First-principles data

- a free-standing (111) film of 5 cation layers cut from non-polar orthorhombic (Pbcn) Hf0.5Zr0.5O2, indexed on a 4.9 × 5.7 × 5.2 Å cell, Hf and Zr in alternate planes, with 2 × (O replaced by 2 F) on each face per 48 Å² cell: r2SCAN+rVV10 (remark: not checked against measurements; the k-mesh can miss a band edge) electron affinity from the bulk band edge for the surface with the higher vacuum level 3.98 eV, EA (bulk band edge, lower-vacuum-level surface) 3.91 eV
- the reaction SiCl4* → SiCl3* + Cl* on Ni-terminated δ-Ni2Si(100) (axes b < a < c) precovered with 7.6 O per nm², 1.05 nm² cell: RPBE//rev-vdW-DF2 (remark: the surface itself rearranges; the layer rearranges into a lower form than its reference; the layer has a lower arrangement that the search missed; counts from the reactant's rearranged layer; may include a further rebuilding of the surface; the reactant is unbound in this method, so this means little) activation energy from the adsorbed reactant 0.84 eV
- isolated Pt_ad on Ni(111) (biaxial tension, ε = 1.5%): transition-state theory on r2SCAN+rVV10 with RPBE's prefactor (remark: not checked against measurements; the adatom is metastable, as it's lower once it enters or rearranges the surface; only a scale, as the barrier is under 3 kT) surface-diffusion hop rate per path, lowest-barrier direction, 250 °C 1e+11 s⁻¹, surface-diffusion hop rate per path, lowest-barrier direction, 400 °C 1.8e+11 s⁻¹
- Au on Si's site with added H near the interface of SiO2 on Si0.75Ge0.25(001) strained to Si, 3.6 Å into the Si0.75Ge0.25 from interface 1: HISS (remark: one site in one model; not checked against measurements) reaction energy ΔE of passivation by atom exchange with H2 molecules, for a Fermi level in the middle of the Si0.75Ge0.25 band gap (ΔE < 0 if exothermic) 0.34 eV